DFT results

r2SCAN run on Σ3 (112)[1-10] symmetric tilt grain boundary in fluorite CoSi2 with Cu at the Co site, solute coverage 2.89 atoms/nm² (remark: the solute changed the boundary's structure) finished: minimum Cu-Si distance = 2.32 angstrom, minimum Cu-Co distance = 2.43 angstrom, copper solute charge by Bader partitioning = -0.63 e, GB expansion along the plane normal, referenced to the clean GB = 0.06 angstrom